Relaxed structures from a DFT study of Zn at the Σ11 (113)[1-10] symmetric tilt grain boundary in fcc Al

They can include metastable forms and reference structures, such as a clean host or a free molecule. Learned potentials proposed many of the starting structures, and made any amorphous part.

A periodic cell (153 Al and 1 Zn atoms), relaxed in r2SCAN with the first 21 atoms held:
154
Lattice="9.8863 4.6841 0 0 9.3683 0 0 0 26.8784" pbc="T T T"
Al 2.118 2.366 0
Al 4.943 2.366 0
Al 0.706 7.05 0
Al 3.531 7.05 0
Al 6.355 7.05 0
Al 9.18 7.05 0
Al 7.768 11.734 0
Al 2.118 4.904 1.335
Al 4.943 4.904 1.335
Al 7.768 4.904 1.335
Al 0.706 9.588 1.335
Al 3.531 9.588 1.335
Al 6.355 9.588 1.335
Al 9.18 9.588 1.335
Al 2.118 4.904 25.543
Al 4.943 4.904 25.543
Al 7.768 4.904 25.543
Al 0.706 9.588 25.543
Al 3.531 9.588 25.543
Al 6.355 9.588 25.543
Al 9.18 9.588 25.543
Al 0.707 2.768 2.468
Al 3.532 2.769 2.467
Al 2.119 7.452 2.466
Al 4.944 7.454 2.468
Al 7.768 7.454 2.467
Al 6.356 12.137 2.466
Al 9.18 12.136 2.466
Al 0.705 5.328 3.717
Al 3.53 5.328 3.718
Al 6.354 5.329 3.717
Al 9.179 5.327 3.717
Al 2.118 10.012 3.717
Al 4.942 10.014 3.717
Al 7.766 10.013 3.717
Al 2.119 3.192 4.9
Al 4.944 3.194 4.899
Al 0.706 7.877 4.897
Al 3.531 7.878 4.899
Al 6.355 7.879 4.899
Al 9.18 7.878 4.899
Al 7.768 12.562 4.898
Al 0.708 1.062 6.128
Al 2.119 5.745 6.128
Al 4.943 5.746 6.127
Al 7.769 5.747 6.128
Al 3.531 10.431 6.128
Al 6.356 10.431 6.127
Al 9.18 10.43 6.128
Al 0.706 3.612 7.314
Al 3.53 3.611 7.315
Al 6.355 3.614 7.313
Al 2.117 8.298 7.314
Al 4.941 8.298 7.314
Al 7.766 8.297 7.315
Al 9.179 12.982 7.314
Al 2.116 1.483 8.549
Al 0.705 6.164 8.545
Al 3.529 6.165 8.543
Al 6.355 6.166 8.542
Al 9.182 6.167 8.548
Al 4.942 10.85 8.541
Al 7.768 10.85 8.542
Al 2.115 4.024 9.727
Al 4.942 4.031 9.723
Al 7.767 4.033 9.722
Al 0.705 8.719 9.724
Al 3.53 8.715 9.723
Al 6.356 8.716 9.724
Al 9.183 8.71 9.727
Zn 0.705 1.903 10.976
Al 3.523 1.911 10.971
Al 2.116 6.589 10.971
Al 4.942 6.591 10.972
Al 7.774 6.595 10.972
Al 6.356 11.277 10.971
Al 9.182 11.274 10.971
Al 0.703 4.439 12.095
Al 3.529 4.458 12.106
Al 6.354 4.46 12.103
Al 9.18 4.467 12.095
Al 2.11 9.15 12.095
Al 4.936 9.144 12.103
Al 7.765 9.143 12.105
Al 2.134 2.314 13.433
Al 0.719 6.999 13.427
Al 3.541 6.999 13.433
Al 6.367 6.999 13.434
Al 9.189 6.997 13.431
Al 4.956 11.685 13.433
Al 7.782 11.684 13.433
Al 0.731 4.463 14.76
Al 3.558 4.466 14.77
Al 6.381 4.467 14.768
Al 9.205 4.467 14.761
Al 4.966 9.149 14.768
Al 7.789 9.149 14.77
Al 2.142 9.15 14.761
Al 0.723 1.918 15.895
Al 3.549 1.918 15.9
Al 2.135 6.602 15.897
Al 4.961 6.603 15.901
Al 7.784 6.603 15.9
Al 6.374 11.287 15.9
Al 9.198 11.287 15.896
Al 0.725 8.726 17.149
Al 2.137 4.041 17.152
Al 4.963 4.042 17.154
Al 7.788 4.041 17.152
Al 3.549 8.725 17.153
Al 6.374 8.726 17.154
Al 9.2 8.725 17.152
Al 2.133 1.492 18.333
Al 0.722 6.176 18.331
Al 3.545 6.176 18.334
Al 6.37 6.176 18.333
Al 9.194 6.177 18.332
Al 4.958 10.86 18.333
Al 7.783 10.86 18.333
Al 0.718 3.62 19.56
Al 3.542 3.62 19.561
Al 6.367 3.62 19.561
Al 2.131 8.303 19.561
Al 4.954 8.303 19.561
Al 7.779 8.303 19.561
Al 9.192 12.987 19.561
Al 0.717 1.067 20.749
Al 2.129 5.75 20.749
Al 4.953 5.751 20.749
Al 7.777 5.751 20.749
Al 3.541 10.434 20.749
Al 6.366 10.434 20.749
Al 9.19 10.434 20.749
Al 2.126 3.194 21.977
Al 4.95 3.194 21.977
Al 0.714 7.877 21.978
Al 3.538 7.878 21.977
Al 6.362 7.877 21.978
Al 9.187 7.878 21.977
Al 7.775 12.562 21.978
Al 0.709 5.329 23.157
Al 3.534 5.329 23.157
Al 6.359 5.329 23.158
Al 9.183 5.329 23.157
Al 2.122 10.013 23.157
Al 4.947 10.013 23.158
Al 7.771 10.013 23.157
Al 0.71 2.767 24.411
Al 3.534 2.767 24.411
Al 2.122 7.452 24.412
Al 4.946 7.451 24.411
Al 7.771 7.451 24.412
Al 6.359 12.135 24.412
Al 9.183 12.136 24.412

A periodic cell (153 Al and 1 Zn atoms), relaxed in r2SCAN with the first 21 atoms held:
154
Lattice="9.8863 4.6841 0 0 9.3683 0 0 0 26.8784" pbc="T T T"
Al 2.118 2.366 0
Al 4.943 2.366 0
Al 0.706 7.05 0
Al 3.531 7.05 0
Al 6.355 7.05 0
Al 9.18 7.05 0
Al 7.768 11.734 0
Al 2.118 4.904 1.335
Al 4.943 4.904 1.335
Al 7.768 4.904 1.335
Al 0.706 9.588 1.335
Al 3.531 9.588 1.335
Al 6.355 9.588 1.335
Al 9.18 9.588 1.335
Al 2.118 4.904 25.543
Al 4.943 4.904 25.543
Al 7.768 4.904 25.543
Al 0.706 9.588 25.543
Al 3.531 9.588 25.543
Al 6.355 9.588 25.543
Al 9.18 9.588 25.543
Al 0.707 2.769 2.467
Al 3.532 2.769 2.467
Al 2.119 7.453 2.467
Al 4.945 7.453 2.468
Al 7.769 7.454 2.467
Al 6.357 12.139 2.466
Al 9.18 12.138 2.466
Al 0.706 5.33 3.717
Al 3.531 5.329 3.718
Al 6.355 5.329 3.716
Al 9.18 5.329 3.717
Al 2.118 10.013 3.716
Al 4.943 10.014 3.717
Al 7.767 10.014 3.716
Al 2.12 3.194 4.899
Al 4.945 3.195 4.898
Al 0.706 7.879 4.899
Al 3.532 7.878 4.9
Al 6.356 7.879 4.899
Al 9.181 7.879 4.899
Al 7.769 12.563 4.898
Al 0.709 1.065 6.128
Al 2.121 5.748 6.126
Al 4.944 5.746 6.128
Al 7.77 5.748 6.126
Al 3.532 10.434 6.129
Al 6.356 10.432 6.126
Al 9.182 10.432 6.128
Al 0.709 3.617 7.318
Al 3.529 3.617 7.319
Al 6.355 3.614 7.313
Al 2.118 8.299 7.316
Al 4.942 8.297 7.314
Al 7.768 8.298 7.314
Al 9.181 12.982 7.313
Al 2.119 1.492 8.546
Al 0.71 6.163 8.545
Al 3.528 6.161 8.546
Al 6.354 6.165 8.541
Al 9.18 6.167 8.539
Al 4.945 10.849 8.54
Al 7.77 10.85 8.541
Zn 2.121 4.036 9.712
Al 4.938 4.03 9.721
Al 7.769 4.033 9.722
Al 0.708 8.718 9.721
Al 3.53 8.717 9.721
Al 6.356 8.716 9.723
Al 9.187 8.715 9.722
Al 0.709 1.912 10.965
Al 3.53 1.911 10.964
Al 2.119 6.591 10.968
Al 4.942 6.591 10.97
Al 7.768 6.592 10.97
Al 6.356 11.276 10.969
Al 9.183 11.276 10.969
Al 0.712 4.455 12.091
Al 3.521 4.455 12.092
Al 6.35 4.458 12.101
Al 9.179 4.459 12.101
Al 2.116 9.145 12.099
Al 4.94 9.141 12.101
Al 7.769 9.141 12.102
Al 2.131 2.315 13.43
Al 0.719 6.998 13.431
Al 3.543 6.998 13.431
Al 6.367 6.998 13.433
Al 9.194 7 13.431
Al 4.956 11.683 13.431
Al 7.782 11.682 13.434
Al 0.728 4.464 14.762
Al 3.555 4.464 14.764
Al 6.38 4.463 14.767
Al 9.205 4.464 14.768
Al 2.144 9.149 14.766
Al 4.967 9.148 14.768
Al 7.791 9.147 14.768
Al 0.723 1.918 15.896
Al 3.549 1.917 15.898
Al 2.136 6.6 15.898
Al 4.96 6.601 15.9
Al 7.785 6.602 15.899
Al 6.372 11.284 15.899
Al 9.197 11.284 15.898
Al 2.137 4.041 17.151
Al 4.962 4.039 17.152
Al 7.787 4.04 17.153
Al 0.726 8.724 17.153
Al 3.55 8.724 17.153
Al 6.375 8.724 17.154
Al 9.199 8.725 17.151
Al 2.133 1.491 18.332
Al 0.721 6.175 18.333
Al 3.546 6.176 18.333
Al 6.37 6.176 18.332
Al 9.194 6.176 18.332
Al 4.958 10.859 18.333
Al 7.782 10.859 18.333
Al 0.717 3.619 19.56
Al 3.542 3.619 19.56
Al 6.367 3.619 19.561
Al 2.13 8.302 19.561
Al 4.955 8.303 19.561
Al 7.779 8.303 19.561
Al 9.192 12.987 19.561
Al 0.716 1.066 20.749
Al 2.128 5.75 20.749
Al 4.953 5.75 20.748
Al 7.778 5.75 20.749
Al 3.541 10.434 20.749
Al 6.365 10.434 20.749
Al 9.189 10.434 20.749
Al 2.126 3.194 21.977
Al 4.95 3.193 21.977
Al 0.713 7.877 21.977
Al 3.538 7.878 21.977
Al 6.362 7.877 21.977
Al 9.187 7.877 21.978
Al 7.774 12.561 21.977
Al 0.709 5.328 23.157
Al 3.534 5.328 23.157
Al 6.359 5.328 23.157
Al 9.183 5.328 23.158
Al 2.121 10.013 23.158
Al 4.947 10.013 23.157
Al 7.771 10.012 23.158
Al 0.709 2.768 24.412
Al 3.534 2.768 24.411
Al 2.121 7.451 24.411
Al 4.946 7.451 24.411
Al 7.771 7.451 24.412
Al 6.358 12.135 24.411
Al 9.183 12.135 24.412

A periodic cell (154 Al and 1 Zn atoms), relaxed in r2SCAN with the first 21 atoms held:
155
Lattice="9.8863 4.6841 0 0 9.3683 0 0 0 26.8784" pbc="T T T"
Al 2.118 2.366 0
Al 4.943 2.366 0
Al 0.706 7.05 0
Al 3.531 7.05 0
Al 6.355 7.05 0
Al 9.18 7.05 0
Al 7.768 11.734 0
Al 2.118 4.904 1.335
Al 4.943 4.904 1.335
Al 7.768 4.904 1.335
Al 0.706 9.588 1.335
Al 3.531 9.588 1.335
Al 6.355 9.588 1.335
Al 9.18 9.588 1.335
Al 2.118 4.904 25.543
Al 4.943 4.904 25.543
Al 7.768 4.904 25.543
Al 0.706 9.588 25.543
Al 3.531 9.588 25.543
Al 6.355 9.588 25.543
Al 9.18 9.588 25.543
Al 0.709 2.77 2.456
Al 3.53 2.77 2.456
Al 2.12 7.456 2.455
Al 4.944 7.455 2.457
Al 7.769 7.455 2.456
Al 6.357 12.138 2.456
Al 9.181 12.139 2.457
Al 0.706 5.331 3.703
Al 3.53 5.333 3.704
Al 6.356 5.331 3.704
Al 9.181 5.332 3.707
Al 2.119 10.016 3.707
Al 4.943 10.014 3.703
Al 7.769 10.017 3.704
Al 2.119 3.196 4.88
Al 4.941 3.195 4.876
Al 0.707 7.881 4.877
Al 3.533 7.881 4.878
Al 6.361 7.879 4.874
Al 9.182 7.881 4.879
Al 7.771 12.566 4.877
Al 0.709 1.069 6.109
Al 2.119 5.751 6.103
Al 4.946 5.75 6.101
Al 7.774 5.752 6.107
Al 3.531 10.435 6.104
Al 6.359 10.435 6.101
Al 9.183 10.434 6.104
Al 0.705 3.613 7.292
Al 3.526 3.615 7.287
Al 6.345 3.617 7.27
Al 2.118 8.301 7.283
Al 4.954 8.303 7.27
Al 7.774 8.3 7.286
Al 9.181 12.986 7.285
Al 2.119 1.485 8.524
Al 0.706 6.165 8.503
Al 3.532 6.166 8.501
Al 6.356 6.181 8.509
Al 9.181 6.171 8.524
Al 4.944 10.865 8.51
Al 7.767 10.851 8.501
Al 7.729 4.038 9.635
Al 3.571 8.723 9.632
Al 2.114 4.021 9.697
Al 4.931 4.049 9.688
Al 0.707 8.718 9.684
Al 6.371 8.733 9.689
Al 9.185 8.707 9.698
Al 2.116 6.568 10.906
Al 4.951 6.631 10.934
Al 6.352 11.316 10.936
Al 9.184 11.254 10.909
Al 0.705 1.885 10.986
Al 3.547 1.928 10.955
Al 7.757 6.613 10.954
Al 9.003 4.325 11.985
Al 2.3 9.004 11.978
Al 0.708 4.508 12.076
Al 3.557 4.529 12.067
Al 6.314 4.487 12.091
Al 4.987 9.169 12.091
Al 7.743 9.216 12.069
Zn 0.718 0.736 13.443
Al 2.268 2.612 13.438
Al 0.716 6.998 13.435
Al 3.565 6.986 13.432
Al 6.343 7.013 13.436
Al 9.057 7.298 13.43
Al 4.98 11.698 13.435
Al 7.756 11.668 13.434
Al 0.722 4.507 14.797
Al 3.568 4.533 14.805
Al 6.323 4.49 14.78
Al 5.007 9.172 14.781
Al 7.761 9.215 14.805
Al 9.006 4.321 14.893
Al 2.321 9.009 14.892
Al 0.718 1.89 15.889
Al 3.558 1.933 15.918
Al 4.958 6.638 15.939
Al 7.766 6.616 15.917
Al 6.364 11.32 15.937
Al 2.127 6.574 15.963
Al 9.195 11.257 15.965
Al 2.127 4.024 17.18
Al 7.739 4.043 17.244
Al 4.941 4.052 17.188
Al 0.72 8.719 17.191
Al 3.583 8.726 17.244
Al 6.382 8.736 17.188
Al 9.197 8.708 17.18
Al 2.127 1.489 18.349
Al 9.19 6.173 18.349
Al 0.717 6.169 18.371
Al 3.542 6.17 18.373
Al 6.365 6.185 18.366
Al 4.955 10.87 18.365
Al 7.776 10.855 18.373
Al 0.712 3.613 19.583
Al 3.533 3.618 19.589
Al 6.352 3.619 19.605
Al 2.125 8.302 19.59
Al 4.961 8.302 19.604
Al 7.78 8.301 19.589
Al 9.189 12.986 19.59
Al 0.714 1.067 20.766
Al 4.95 5.749 20.775
Al 7.778 5.749 20.77
Al 2.126 5.75 20.773
Al 3.536 10.434 20.769
Al 6.364 10.432 20.776
Al 9.188 10.433 20.772
Al 2.122 3.193 21.997
Al 4.943 3.19 22
Al 0.71 7.877 21.999
Al 3.535 7.877 21.999
Al 6.364 7.876 22
Al 9.185 7.877 21.997
Al 7.773 12.562 21.998
Al 0.709 5.33 23.17
Al 3.532 5.329 23.17
Al 6.358 5.329 23.17
Al 9.183 5.33 23.167
Al 2.119 10.015 23.167
Al 4.945 10.012 23.169
Al 7.771 10.014 23.171
Al 0.706 2.766 24.422
Al 3.533 2.768 24.421
Al 2.12 7.45 24.422
Al 4.946 7.451 24.421
Al 7.771 7.451 24.421
Al 6.356 12.135 24.421
Al 9.183 12.137 24.422

A periodic cell (154 Al and 1 Zn atoms), relaxed in r2SCAN with the first 21 atoms held:
155
Lattice="9.8863 4.6841 0 0 9.3683 0 0 0 26.8784" pbc="T T T"
Al 2.118 2.366 0
Al 4.943 2.366 0
Al 0.706 7.05 0
Al 3.531 7.05 0
Al 6.355 7.05 0
Al 9.18 7.05 0
Al 7.768 11.734 0
Al 2.118 4.904 1.335
Al 4.943 4.904 1.335
Al 7.768 4.904 1.335
Al 0.706 9.588 1.335
Al 3.531 9.588 1.335
Al 6.355 9.588 1.335
Al 9.18 9.588 1.335
Al 2.118 4.904 25.543
Al 4.943 4.904 25.543
Al 7.768 4.904 25.543
Al 0.706 9.588 25.543
Al 3.531 9.588 25.543
Al 6.355 9.588 25.543
Al 9.18 9.588 25.543
Al 0.714 2.77 2.456
Al 3.538 2.77 2.457
Al 2.125 7.454 2.455
Al 4.952 7.455 2.456
Al 7.773 7.455 2.454
Al 6.363 12.141 2.457
Al 9.187 12.14 2.458
Al 0.716 5.332 3.705
Al 3.541 5.333 3.708
Al 6.365 5.334 3.707
Al 9.188 5.331 3.7
Al 2.13 10.017 3.702
Al 4.954 10.016 3.704
Al 7.777 10.019 3.704
Al 2.137 3.2 4.877
Al 4.96 3.2 4.879
Al 0.725 7.88 4.871
Al 3.548 7.881 4.88
Al 6.37 7.881 4.88
Al 9.191 7.881 4.87
Al 7.783 12.569 4.879
Al 0.728 1.068 6.095
Al 2.142 5.752 6.108
Al 4.965 5.755 6.112
Al 7.788 5.753 6.1
Al 3.552 10.438 6.103
Al 6.377 10.441 6.102
Al 9.202 10.44 6.101
Al 0.711 3.62 7.257
Al 3.562 3.622 7.294
Al 6.373 3.623 7.294
Al 2.149 8.298 7.285
Al 4.965 8.3 7.291
Al 7.786 8.303 7.283
Al 9.217 12.99 7.264
Al 2.137 1.485 8.494
Al 0.735 6.188 8.521
Al 3.559 6.166 8.528
Al 6.39 6.169 8.515
Al 9.213 6.183 8.505
Al 4.973 10.861 8.498
Al 7.802 10.858 8.5
Al 2.09 4.045 9.601
Al 7.85 4.044 9.617
Al 0.762 8.721 9.69
Al 3.563 8.702 9.691
Al 6.39 8.73 9.685
Al 9.194 8.74 9.689
Al 4.972 4.051 9.754
Al 3.57 1.854 10.869
Al 0.735 1.956 10.932
Al 5.011 6.642 10.911
Al 7.831 6.618 10.948
Al 6.39 11.267 10.909
Al 9.215 11.321 10.947
Al 2.176 6.577 11.013
Zn 3.144 4.12 11.905
Al 6.718 4.318 11.999
Al 0.63 4.493 12.116
Al 9.329 4.49 12.099
Al 2.145 9.227 12.06
Al 4.981 9.224 12.083
Al 7.79 9.199 12.08
Al 4.786 5.313 13.187
Al 4.937 2.38 13.42
Al 9.189 7.011 13.441
Al 6.463 7.243 13.444
Al 2.066 2.275 13.469
Al 0.708 7.013 13.451
Al 3.424 7.396 13.49
Al 7.817 11.65 13.46
Al 0.636 4.483 14.8
Al 9.181 4.482 14.786
Al 2.051 9.23 14.825
Al 4.949 9.226 14.804
Al 7.771 9.202 14.811
Al 3.313 4.312 14.933
Al 6.474 4.369 14.859
Al 4.919 6.559 15.836
Al 2.091 6.614 15.921
Al 7.753 6.612 15.918
Al 9.17 11.316 15.95
Al 3.516 1.886 15.977
Al 0.672 1.95 15.957
Al 6.346 11.283 15.962
Al 4.927 4.038 17.195
Al 7.778 4.045 17.23
Al 0.695 8.733 17.197
Al 3.521 8.703 17.175
Al 6.331 8.708 17.178
Al 9.145 8.734 17.198
Al 2.053 4.035 17.268
Al 3.519 6.175 18.345
Al 6.333 6.177 18.343
Al 2.102 1.481 18.38
Al 0.687 6.185 18.372
Al 9.162 6.183 18.371
Al 4.932 10.852 18.374
Al 7.752 10.855 18.373
Al 0.676 3.616 19.615
Al 3.519 3.616 19.596
Al 6.34 3.618 19.591
Al 2.109 8.3 19.59
Al 4.926 8.298 19.586
Al 7.744 8.303 19.59
Al 9.17 12.986 19.602
Al 0.694 1.062 20.778
Al 2.112 5.749 20.771
Al 7.752 5.75 20.77
Al 4.934 5.752 20.766
Al 3.521 10.431 20.775
Al 6.346 10.435 20.775
Al 9.169 10.434 20.776
Al 2.109 3.193 22.001
Al 4.934 3.194 22.002
Al 0.7 7.875 22
Al 3.522 7.876 21.997
Al 6.343 7.878 21.998
Al 9.163 7.873 22.004
Al 7.758 12.562 22
Al 0.699 5.329 23.171
Al 3.524 5.329 23.168
Al 6.347 5.33 23.168
Al 9.173 5.328 23.171
Al 2.112 10.013 23.172
Al 4.937 10.014 23.171
Al 7.758 10.013 23.171
Al 0.7 2.766 24.423
Al 3.528 2.769 24.424
Al 2.115 7.451 24.421
Al 4.936 7.451 24.421
Al 7.762 7.451 24.422
Al 6.351 12.135 24.423
Al 9.177 12.135 24.422

A slab (153 Al and 1 Zn atoms), relaxed in r2SCAN with the first 21 atoms held:
154
Lattice="9.8863 4.6841 0 0 9.3683 0 0 0 38.39" pbc="T T F"
Al 2.116 4.889 18.475
Al 4.94 4.889 18.475
Al 7.765 4.889 18.475
Al 0.703 9.573 18.475
Al 3.528 9.573 18.475
Al 6.353 9.573 18.475
Al 9.177 9.573 18.475
Al 2.116 2.359 19.804
Al 4.94 2.359 19.804
Al 0.704 7.043 19.804
Al 3.528 7.043 19.804
Al 6.353 7.043 19.804
Al 9.177 7.043 19.804
Al 7.765 11.727 19.804
Al 2.116 4.893 21.148
Al 4.94 4.893 21.148
Al 7.765 4.893 21.148
Al 0.703 9.577 21.148
Al 3.528 9.577 21.148
Al 6.353 9.577 21.148
Al 9.177 9.577 21.148
Al 2.119 2.277 6.484
Al 0.706 6.961 6.483
Al 3.531 6.961 6.484
Al 6.356 6.961 6.484
Al 9.18 6.962 6.483
Al 4.944 11.645 6.484
Al 7.768 11.646 6.483
Al 0.709 4.418 7.556
Al 3.534 4.418 7.557
Al 6.358 4.419 7.558
Al 9.183 4.419 7.557
Al 2.121 9.102 7.557
Al 4.946 9.102 7.557
Al 7.77 9.102 7.557
Al 0.707 1.876 8.877
Al 3.532 1.876 8.877
Al 2.119 6.561 8.877
Al 4.944 6.561 8.877
Al 7.769 6.561 8.877
Al 6.357 11.245 8.877
Al 9.181 11.245 8.877
Al 2.128 4.029 10.022
Al 4.953 4.03 10.022
Al 7.778 4.03 10.022
Al 0.716 8.714 10.021
Al 3.54 8.714 10.022
Al 6.365 8.714 10.022
Al 9.19 8.714 10.021
Al 2.123 1.476 11.275
Al 0.71 6.161 11.274
Al 3.535 6.161 11.275
Al 6.36 6.161 11.274
Al 9.184 6.16 11.275
Al 4.947 10.844 11.275
Al 7.771 10.845 11.274
Al 0.708 3.613 12.462
Al 3.533 3.613 12.463
Al 6.358 3.613 12.463
Al 2.121 8.297 12.463
Al 4.946 8.297 12.463
Al 7.77 8.297 12.462
Al 9.183 12.981 12.463
Al 0.705 1.048 13.686
Al 2.117 5.734 13.686
Al 4.942 5.733 13.686
Al 7.767 5.733 13.686
Al 3.53 10.417 13.686
Al 6.354 10.417 13.685
Al 9.179 10.417 13.686
Al 2.113 3.173 14.893
Al 4.937 3.173 14.893
Al 0.7 7.857 14.892
Al 3.525 7.858 14.892
Al 6.35 7.858 14.892
Al 9.175 7.857 14.892
Al 7.762 12.541 14.892
Al 0.699 5.309 16.089
Al 3.524 5.309 16.089
Al 6.349 5.308 16.089
Al 9.174 5.308 16.089
Al 2.112 9.992 16.089
Al 4.937 9.993 16.089
Al 7.761 9.993 16.088
Al 0.7 2.753 17.331
Al 3.525 2.753 17.33
Al 2.113 7.437 17.33
Al 4.938 7.438 17.33
Al 7.763 7.438 17.329
Al 6.35 12.121 17.33
Al 9.175 12.121 17.329
Al 0.705 2.756 22.277
Al 3.53 2.755 22.278
Al 2.118 7.441 22.277
Al 4.943 7.441 22.276
Al 7.766 7.44 22.277
Al 6.355 12.124 22.276
Al 9.18 12.124 22.278
Al 0.707 5.32 23.538
Al 3.531 5.319 23.538
Al 6.356 5.32 23.538
Al 9.18 5.318 23.537
Al 2.118 10.004 23.538
Al 4.944 10.004 23.539
Al 7.768 10.002 23.538
Al 2.125 3.19 24.703
Al 4.952 3.19 24.703
Al 0.715 7.875 24.706
Al 3.539 7.874 24.706
Al 6.363 7.874 24.706
Al 9.186 7.873 24.704
Al 7.778 12.557 24.704
Al 0.72 1.074 25.959
Al 2.133 5.76 25.958
Al 4.956 5.759 25.958
Al 7.78 5.758 25.955
Al 3.545 10.441 25.956
Al 6.37 10.442 25.96
Al 9.196 10.442 25.957
Al 0.723 3.622 27.128
Al 3.549 3.622 27.119
Al 6.376 3.623 27.127
Al 2.139 8.307 27.131
Al 4.96 8.306 27.133
Al 7.784 8.306 27.132
Al 9.2 12.991 27.13
Al 2.143 1.49 28.396
Al 0.734 6.179 28.393
Al 3.557 6.178 28.405
Al 6.379 6.18 28.395
Al 9.2 6.175 28.396
Al 4.969 10.858 28.397
Al 7.798 10.858 28.395
Al 2.136 4.02 29.511
Al 4.971 4.02 29.512
Al 7.784 4.024 29.537
Al 0.728 8.71 29.535
Al 3.555 8.718 29.537
Al 6.381 8.71 29.535
Al 9.211 8.707 29.537
Al 0.725 1.878 30.857
Al 3.555 1.92 30.882
Al 2.142 6.576 30.867
Al 4.973 6.575 30.867
Al 7.79 6.563 30.863
Al 6.386 11.246 30.86
Al 9.21 11.246 30.862
Zn 3.559 4.468 31.801
Al 0.765 4.414 31.92
Al 6.351 4.412 31.923
Al 9.2 4.419 31.935
Al 2.146 9.123 31.933
Al 4.969 9.122 31.933
Al 7.803 9.103 31.933

A slab (153 Al and 1 Zn atoms), relaxed in r2SCAN with the first 21 atoms held:
154
Lattice="9.8863 4.6841 0 0 9.3683 0 0 0 38.39" pbc="T T F"
Al 2.116 4.889 18.475
Al 4.94 4.889 18.475
Al 7.765 4.889 18.475
Al 0.703 9.573 18.475
Al 3.528 9.573 18.475
Al 6.353 9.573 18.475
Al 9.177 9.573 18.475
Al 2.116 2.359 19.804
Al 4.94 2.359 19.804
Al 0.704 7.043 19.804
Al 3.528 7.043 19.804
Al 6.353 7.043 19.804
Al 9.177 7.043 19.804
Al 7.765 11.727 19.804
Al 2.116 4.893 21.148
Al 4.94 4.893 21.148
Al 7.765 4.893 21.148
Al 0.703 9.577 21.148
Al 3.528 9.577 21.148
Al 6.353 9.577 21.148
Al 9.177 9.577 21.148
Al 2.119 2.276 6.483
Al 0.706 6.96 6.483
Al 3.531 6.96 6.483
Al 6.355 6.96 6.483
Al 9.18 6.96 6.483
Al 4.943 11.644 6.483
Al 7.768 11.644 6.483
Al 0.708 4.417 7.556
Al 3.533 4.417 7.556
Al 6.358 4.417 7.557
Al 9.183 4.417 7.556
Al 2.121 9.101 7.556
Al 4.945 9.101 7.557
Al 7.77 9.101 7.557
Al 0.707 1.875 8.877
Al 3.532 1.875 8.876
Al 2.119 6.56 8.876
Al 4.944 6.559 8.877
Al 7.769 6.559 8.877
Al 6.356 11.244 8.876
Al 9.181 11.244 8.876
Al 2.128 4.029 10.021
Al 4.953 4.029 10.021
Al 7.777 4.028 10.021
Al 0.716 8.713 10.021
Al 3.54 8.713 10.021
Al 6.365 8.713 10.021
Al 9.19 8.713 10.021
Al 2.123 1.475 11.274
Al 0.71 6.16 11.274
Al 3.535 6.16 11.274
Al 6.36 6.16 11.274
Al 9.184 6.16 11.274
Al 4.947 10.844 11.274
Al 7.771 10.844 11.274
Al 0.709 3.612 12.463
Al 3.533 3.612 12.462
Al 6.358 3.612 12.462
Al 2.121 8.296 12.462
Al 4.946 8.296 12.462
Al 7.77 8.296 12.462
Al 9.183 12.98 12.462
Al 0.705 1.048 13.685
Al 2.118 5.733 13.686
Al 4.942 5.732 13.685
Al 7.767 5.732 13.685
Al 3.53 10.417 13.685
Al 6.354 10.416 13.685
Al 9.179 10.417 13.686
Al 2.113 3.173 14.892
Al 4.938 3.172 14.892
Al 0.701 7.857 14.892
Al 3.525 7.857 14.892
Al 6.35 7.857 14.892
Al 9.175 7.857 14.892
Al 7.762 12.541 14.892
Al 0.7 5.308 16.089
Al 3.525 5.309 16.089
Al 6.349 5.308 16.089
Al 9.173 5.308 16.088
Al 2.112 9.992 16.089
Al 4.937 9.992 16.088
Al 7.761 9.992 16.089
Al 0.7 2.753 17.33
Al 3.525 2.753 17.33
Al 2.113 7.437 17.331
Al 4.938 7.437 17.33
Al 7.763 7.437 17.329
Al 6.35 12.121 17.329
Al 9.174 12.121 17.33
Al 0.705 2.756 22.277
Al 3.53 2.756 22.277
Al 2.117 7.441 22.277
Al 4.943 7.44 22.277
Al 7.767 7.441 22.277
Al 6.355 12.125 22.277
Al 9.179 12.125 22.277
Al 0.707 5.32 23.536
Al 3.532 5.32 23.536
Al 6.357 5.32 23.537
Al 9.182 5.321 23.538
Al 2.119 10.006 23.539
Al 4.944 10.005 23.538
Al 7.768 10.004 23.538
Al 2.128 3.193 24.706
Al 4.954 3.191 24.704
Al 0.715 7.876 24.705
Al 3.54 7.876 24.705
Al 6.364 7.875 24.706
Al 9.187 7.875 24.703
Al 7.778 12.559 24.706
Al 0.722 1.079 25.962
Al 2.134 5.762 25.954
Al 4.958 5.759 25.958
Al 7.782 5.76 25.957
Al 3.546 10.446 25.962
Al 6.372 10.443 25.958
Al 9.197 10.443 25.957
Al 0.728 3.625 27.128
Al 3.548 3.626 27.129
Al 6.374 3.622 27.131
Al 2.138 8.311 27.134
Al 4.962 8.306 27.132
Al 7.79 8.305 27.132
Al 9.201 12.99 27.132
Al 2.145 1.507 28.398
Al 0.734 6.174 28.396
Al 3.555 6.174 28.394
Al 6.379 6.174 28.395
Al 9.205 6.174 28.393
Al 4.971 10.858 28.395
Al 7.798 10.858 28.396
Zn 2.143 4.039 29.47
Al 4.954 4.02 29.528
Al 7.791 4.023 29.533
Al 0.733 8.712 29.529
Al 3.553 8.712 29.528
Al 6.381 8.706 29.531
Al 9.219 8.704 29.526
Al 3.555 1.89 30.849
Al 2.145 6.56 30.842
Al 0.733 1.889 30.851
Al 4.963 6.561 30.859
Al 7.788 6.561 30.861
Al 6.386 11.246 30.86
Al 9.213 11.246 30.858
Al 0.757 4.414 31.901
Al 3.542 4.415 31.905
Al 6.374 4.418 31.927
Al 9.213 4.422 31.926
Al 2.147 9.113 31.923
Al 4.966 9.106 31.924
Al 7.807 9.101 31.922
